DFT results

When PbSSeSn (space group Pmm2, orthorhombic) is calculated with DFT (r2SCAN), the effective mass of electrons is 0.22 m_0.